DFT results

We ran r2SCAN on Zn diffusion along the (10-13)[1-210] symmetric tilt grain boundary in hcp Ru (remark: this method missed its lab check) and found that its migration energy of the Zn–vacancy pair on Ru sites along [1-210] is 1.28 eV and its migration energy of the Zn–vacancy pair on Ru sites along [30-3-2] is 3.06 eV.